Computed values

Calculations on BaSrSn4As4 (space group P-6m2) (no spin) with DFT (r2SCAN) yield an atomic volume of 28.9 Å^3/atom.

With r²SCAN+U, we obtain for monoclinic F6KLi2Mn (space group P2/m) an atomic volume of 12.6 Å^3/atom.